{"compound": "LaCuO3", "space_group": "P21/c", "system": "neutral O vacancy (site 3 of 3), 40-atom cell", "method": "r2SCANh", "remark": "doubtful", "theoretical largest energy gap near the Fermi level [eV]": 0.945}
{"compound": "tetragonal Nb1 Pd6 Sn1", "space_group": "P4/mmm", "system": "neutral palladium vacancy defect (VPd) (next to 2 Nb, 8 Pd and 2 Sn), 32-atom supercell, elemental reference states", "method": "PET-OMAD-S (machine-learned potential)", "E_f [eV]": 1.9}
{"compound": "orthorhombic dicalcium stannate (Ca2SnO4)", "space_group": "Pbam", "system": "tin-site zirconium (ZrSn), 1/4 substitution", "method": "r2SCAN", "a-axis lattice constant [Å]": 5.740, "unit-cell edge length b [Å]": 9.741, "lattice parameter c [Å]": 3.274, "⟨d_NN⟩ (dopant site, 6-fold coordination) [Å]": 2.125, "change in average atomic volume [%]": 0.439}
{"compound": "Ta3Pd2", "space_group": "I4/mmm", "method": "PET-MAD-S 1.6 (machine-learned potential)", "average volume per atom [A^3/atom]": 17}
{"compound": "Co2PtNi2", "space_group": "C2/m", "method": "HSEsol", "electronic density of states near the Fermi level (within about 0.2 eV) [states/eV per atom]": 0.372, "degree of spin polarisation around E_F [%]": -45.75, "largest single-site spin moment (m_max) [μB]": 2.223}
{"compound": "(010)-oriented monoclinic As4 Ca3 Zn2 surface", "space_group": "C2/m", "system": "film 8.2 angstroms in thickness", "method": "r2SCAN+SOC", "VBM depth below vacuum [eV]": 3.7}
{"compound": "gahnite (zinc aluminate)", "system": "zinc-site niobium (NbZn), 1/8 substitution", "method": "LDA", "remark": "doubtful: the moment doesn't fit the electron count, so bands are partly filled on this k-mesh", "theoretical largest energy gap near the Fermi level [eV]": 3.953, "theoretical energy gap between occupied and unoccupied states [eV]": 0.000}
{"compound": "(001)-oriented triclinic Ag1 Cu3 In1 surface", "space_group": "P-1", "system": "film 6.1 angstroms in thickness", "method": "N12", "remark": "doubtful", "electronic density of states near the Fermi level (within about 0.2 eV) [states/eV per atom]": 0.375}
{"compound": "trigonal Al2 Ni2 Se5", "space_group": "P-3m1", "method": "SCAN+rVV10", "remark": "not the ground state; doubtful: it includes the strain energy of another functional's geometry", "enthalpy of formation [eV atom⁻¹]": -0.6}
{"compound": "(11-20)-oriented hexagonal ordered Ta0.5Nb0.5N surface", "space_group": "P-6m2", "system": "film 5.9 angstroms in thickness", "method": "vdW-DF-cx", "remark": "doubtful: it includes the strain energy of another functional's geometry", "surface formation energy [J/m^2]": 3.6}
{"compound": "hcp elemental iron", "space_group": "P63/mmc", "system": "substitutional aluminum (AlFe), 1/36 substitution", "method": "r2SCAN", "remark": "doubtful: the cells may be in different spin or electronic states, so their differences needn't come from the stated change", "M_tot per cell [μB]": 89.44}
{"compound": "rhombohedral ordered ScTe0.5Se0.5", "space_group": "R3m", "system": "tellurium-site sulfur (STe), 1/7 substitution", "method": "r2SCAN", "substitution energy [eV]": -1.0}